DFT results

1. O$_{6}$SnV$_{2}$ (space group C2/m, monoclinic): r2SCAN meta-GGA EFG V$_{zz}$ (Sn) 11.0 ×10²¹ V/m², quadrupole asymmetry parameter for tin 0.37, EFG V$_{zz}$ (V) -5.49 ×10²¹ V/m², quadrupole asymmetry parameter for vanadium 0.97, size of the V NMR quadrupolar coupling C$_{Q}$ 6.91 MHz, V NQR frequency ν$_{NQR}$ (highest line) 1.33 MHz
2. Ba2Al3Ge (space group Pmm2): r2SCAN meta-GGA EFG V$_{zz}$ (Ge) 1.83 ×10²¹ V/m², quadrupole asymmetry parameter for germanium 0.31, size of the Ge NMR quadrupolar coupling C$_{Q}$ 8.65 MHz, Ge NQR frequency ν$_{NQR}$ (highest line) 1.43 MHz
3. Sn$_{4}$Ti$_{6}$Y (space group R$\bar{3}$m, rhombohedral): r2SCAN meta-GGA EFG V$_{zz}$ (Y) -4.07 ×10²¹ V/m², quadrupole asymmetry parameter for yttrium 0.00, EFG V$_{zz}$ (Ti) -3.29 ×10²¹ V/m², quadrupole asymmetry parameter for titanium 0.06, size of the Ti NMR quadrupolar coupling C$_{Q}$ 19.7 MHz, Ti NQR frequency ν$_{NQR}$ (highest line) 4.21 MHz
4. CdCsSe$_{3}$Tb (space group Cmcm, orthorhombic): r2SCAN+rVV10 EFG V$_{zz}$ (Cs) 5.17 ×10²¹ V/m², quadrupole asymmetry parameter for cesium 0.17, size of the Cs NMR quadrupolar coupling C$_{Q}$ 0.429 MHz, Cs NQR frequency ν$_{NQR}$ (highest line) 0.092 MHz, EFG V$_{zz}$ (Cd) -7.12 ×10²¹ V/m², quadrupole asymmetry parameter for cadmium 0.06
5. ZnBeSe2 (space group Pna21): r2SCAN meta-GGA EFG V$_{zz}$ (Zn) 0.43 ×10²¹ V/m², quadrupole asymmetry parameter for zinc 0.74, size of the Zn NMR quadrupolar coupling C$_{Q}$ 1.26 MHz, Zn NQR frequency ν$_{NQR}$ (highest line) 0.349 MHz, EFG V$_{zz}$ (Be) 0.024 ×10²¹ V/m², quadrupole asymmetry parameter for beryllium 0.26
6. C$_{2}$CoLi$_{6}$NiO$_{14}$P$_{2}$ (space group Pm, monoclinic): r2SCAN+U EFG V$_{zz}$ (Ni) -4.59 ×10²¹ V/m², quadrupole asymmetry parameter for nickel 0.78, size of the Ni NMR quadrupolar coupling C$_{Q}$ 18.0 MHz, Ni NQR frequency ν$_{NQR}$ (highest line) 9.86 MHz, EFG V$_{zz}$ (Co) -9.52 ×10²¹ V/m², quadrupole asymmetry parameter for cobalt 0.52
7. Br$_{12}$PPu$_{7}$ (space group R$\bar{3}$, rhombohedral): r2SCAN+U EFG V$_{zz}$ (P) -0.09 ×10²¹ V/m², quadrupole asymmetry parameter for phosphorus 0.50
8. Ac$_{2}$MgNpS$_{6}$ (space group P2$_{1}$/c, monoclinic): r2SCAN+rVV10 EFG V$_{zz}$ (Mg) 0.62 ×10²¹ V/m², quadrupole asymmetry parameter for magnesium 0.47, size of the Mg NMR quadrupolar coupling C$_{Q}$ 2.97 MHz, Mg NQR frequency ν$_{NQR}$ (highest line) 0.857 MHz, EFG V$_{zz}$ (Ac) -16.5 ×10²¹ V/m², quadrupole asymmetry parameter for actinium 0.11
9. In$_{6}$Sn$_{4}$Sr (space group P$\bar{6}$m2, hexagonal): r2SCAN meta-GGA EFG V$_{zz}$ (Sr) -1.46 ×10²¹ V/m², quadrupole asymmetry parameter for strontium 0.00, size of the Sr NMR quadrupolar coupling C$_{Q}$ 10.8 MHz, Sr NQR frequency ν$_{NQR}$ (highest line) 1.80 MHz
10. LaCuGa6 (space group P4/mmm): r2SCAN meta-GGA EFG V$_{zz}$ (La) 1.34 ×10²¹ V/m², quadrupole asymmetry parameter for lanthanum 0.00, size of the La NMR quadrupolar coupling C$_{Q}$ 6.68 MHz, La NQR frequency ν$_{NQR}$ (highest line) 1.43 MHz, EFG V$_{zz}$ (Cu) 0.75 ×10²¹ V/m², quadrupole asymmetry parameter for copper 0.00
11. Cl$_{6}$InNaTl$_{2}$ (space group P2$_{1}$/c, monoclinic): r2SCAN+rVV10 EFG V$_{zz}$ (Na) -0.11 ×10²¹ V/m², quadrupole asymmetry parameter for sodium 0.12, size of the Na NMR quadrupolar coupling C$_{Q}$ 0.275 MHz, Na NQR frequency ν$_{NQR}$ (highest line) 0.138 MHz, EFG V$_{zz}$ (Tl) -3.54 ×10²¹ V/m², quadrupole asymmetry parameter for thallium 0.93
12. AuCa$_{2}$In$_{7}$ (space group P$\bar{4}$m2, tetragonal): r2SCAN meta-GGA EFG V$_{zz}$ (Ca) 0.90 ×10²¹ V/m², quadrupole asymmetry parameter for calcium 0.57, size of the Ca NMR quadrupolar coupling C$_{Q}$ 0.887 MHz, Ca NQR frequency ν$_{NQR}$ (highest line) 0.184 MHz
13. Al$_{2}$Ni$_{9}$W (space group P4/mmm, tetragonal): r2SCAN meta-GGA EFG V$_{zz}$ (W) 4.90 ×10²¹ V/m², quadrupole asymmetry parameter for tungsten 0.00, EFG V$_{zz}$ (Al) 0.16 ×10²¹ V/m², quadrupole asymmetry parameter for aluminum 0.00, size of the Al NMR quadrupolar coupling C$_{Q}$ 0.572 MHz, Al NQR frequency ν$_{NQR}$ (highest line) 0.172 MHz
14. Ba2AuZn3Ge4 (space group P-4m2): r2SCAN meta-GGA EFG V$_{zz}$ (Ba) -1.84 ×10²¹ V/m², quadrupole asymmetry parameter for barium 0.46, size of the Ba NMR quadrupolar coupling C$_{Q}$ 10.5 MHz, Ba NQR frequency ν$_{NQR}$ (highest line) 5.43 MHz
15. BiK$_{2}$Se$_{4}$Sm (space group P2/m, monoclinic): r2SCAN+rVV10 EFG V$_{zz}$ (Bi) 4.59 ×10²¹ V/m², quadrupole asymmetry parameter for bismuth 0.53, size of the Bi NMR quadrupolar coupling C$_{Q}$ 46.9 MHz, Bi NQR frequency ν$_{NQR}$ (highest line) 7.64 MHz
16. F$_{2}$FrHO$_{6}$S$_{2}$ (space group C2/c, monoclinic): r2SCAN meta-GGA EFG V$_{zz}$ (Fr) 4.90 ×10²¹ V/m², quadrupole asymmetry parameter for francium 0.97, EFG V$_{zz}$ (H) 0.54 ×10²¹ V/m², quadrupole asymmetry parameter for hydrogen 0.72, size of the H NMR quadrupolar coupling C$_{Q}$ 0.037 MHz, H NQR frequency ν$_{NQR}$ (highest line) 0.035 MHz